Computed values

compound	symmetry	case	theory	result
Ta2O5 (tantalum pentoxide)	Pmmn, orthorhombic	gap: HSE06, wavelength: 589, thickness: 500	r2SCAN with independent particles and HSE06's gap, at 589 nm	index of refraction at λ = 589 nm (if hν is below the direct bandgap) 2.13; birefringence at 589 nm (if below the direct band gap) 0.284
Cu3SbTe4	I-42m, tetragonal	-	DFT-r2SCAN	volume per atom 28 Å3/atom